Computed values

MnPd2F6 (P-31m) by HSE06 -> net spin moment 0.11 Bohr magnetons per atom
Ca3Ga2Ge2 (Immm) by r2SCAN -> E_form -0.71 eV atom⁻¹
trigonal Fe6Mn2Ti3Sc (P3m1, No. 156) by r2SCAN -> mass density 6.34 g/cm³, formation energy ΔEcp relative to the most competing phases 38 meV atom⁻¹, cohesive energy 4.54 eV atom⁻¹, density of states at the Fermi level 0.36 per eV per atom
orthorhombic AlMg2LiO4 (Cmmm, No. 65) by HSE06 -> computed smallest valence-to-conduction band separation at the same k-point 7.32 eV
LiInS2 (Pm) by an optimally tuned hybrid (PBE-based) -> optimally tuned short-range exact-exchange fraction 38.6 %, spread of the Wannier function used for tuning 1.89 Å²
CaF2·4H2O (P1) by r2SCAN+D3 -> volume 9.0 Å³ per atom
tetragonal TiLa2O5 (I4mm, No. 107) by r2SCAN -> computed electronic band gap 2.51 eV
trigonal Mn2ZnO3 (P3m1, No. 156) by r2SCAN -> maximum atomic magnetic moment μ_max 3.88 μ_B, volume magnetization μ0M 0.00 T, min(E_non-FM) − EFM -222 meV per magnetic atom
B2 InLa (110) by r2SCAN -> vacuum work function 2.97 eV
monoclinic FeSr4O5 (P2_1/m, No. 11) by r2SCAN+U -> net spin moment 0.00 Bohr magnetons per atom
monoclinic CdCuBS3 (Cm, No. 8) by HSEsol -> volume 17.0 Å³ per atom
monoclinic aluminum arsenite (AlAsO3) (P2_1/c, No. 14) by r2SCAN+rVV10 -> volume 13.6 Å³ per atom
Er2NiGe6 (Amm2) by r2SCAN (remark: 4f moments left out) -> net spin moment 0.00 Bohr magnetons per atom
tetragonal InCo2CuTe4 (I-42m, No. 121) by r2SCAN -> maximum atomic magnetic moment μ_max 2.22 μ_B, volume magnetization μ0M 0.00 T, min(E_non-FM) − EFM -158 meV per magnetic atom
lithium niobite (LiNbO2) by HSE06 -> computed smallest valence-to-conduction band separation at the same k-point 2.44 eV, mass density 5.81 g/cm³, formation energy ΔEcp relative to the most competing phases -118 meV atom⁻¹
tetragonal IrBaSbF (P4/mmm, No. 123) by r2SCAN, fully quasi-harmonic -> direction-averaged CLTE at room temperature (full QHA with r2SCAN) 13.4 ppm/°C
cubic Na6O9S2 (Fm-3m, No. 225) by r2SCAN -> volume 13.1 Å³ per atom
hexagonal Ga2Cu3Y4Ge3 (P-6m2, No. 187) by PBE -> volume 20.0 Å³ per atom
wurtzite cadmium selenide (P6_3mc, No. 186) by PBE -> E_form -0.63 eV atom⁻¹ [expt.: formation enthalpy -141.9 kJ/mol (α, 298.15 K, from vapour pressure at 813-1013 K, Knudsen effusion)]
monoclinic Mn12LaB6 (C2/m, No. 12) by r2SCAN -> net spin moment 0.00 Bohr magnetons per atom
MgVO2 (R-3m) by HSE06 -> maximum atomic magnetic moment μ_max 2.17 μ_B, volume magnetization μ0M 0.00 T, min(E_non-FM) − EFM -271 meV per magnetic atom
rhombohedral PtPdPbO6 (R3, No. 146) by r2SCAN+rVV10 -> E_form -0.68 eV atom⁻¹
orthorhombic HgPbF4 (Pmc2_1, No. 26) by optB86b-vdW -> net spin moment 0.00 Bohr magnetons per atom
rhombohedral MoVF6 (R-3, No. 148) by r2SCAN -> maximum atomic magnetic moment μ_max 1.66 μ_B, volume magnetization μ0M 0.56 T, min(E_non-FM) − EFM 5.3 meV per magnetic atom